Calculated properties

Q: What does r²SCAN+rVV10 give for K3Sc3ZrTe8 (R-3m)?
A: The ΔE_hull is 8 meV atom⁻¹, the cohesive energy per atom is 4.15 eV atom⁻¹, the volumetric mass density is 4.51 g/cc and the energy of formation including the spin-orbit interaction is -1.383 eV atom⁻¹.

Task: estimate the r2SCAN result for LaAuZn2Ga (Imm2).
Answer: density of states at the Fermi level with spin-orbit coupling 0.54 per eV per atom

Task: estimate the GW (G0W0 from r²SCAN) result for Sr3Ta6Si4O26 (P-62m).
Answer: theoretical smallest valence-to-conduction band separation at the same k-point 5.34 eV, quasiparticle weight at the valence band maximum 0.76, QP renormalization factor Z_CBM 0.81, bandgap calculated with spin–orbit coupling (SOC) 5.31 eV and theoretical minimum direct band gap with spin-orbit coupling 5.31 eV

Q: What does r²SCAN+rVV10 give for C20H16N4O16Yb2 (P-1)?
A: The average Bader charge of N is -1.31 e, the average Bader charge of H is 0.42 e, the average Bader charge of Yb is 2.27 e, the average Bader charge of C is 0.72 e and the average Bader charge of O is -1.28 e.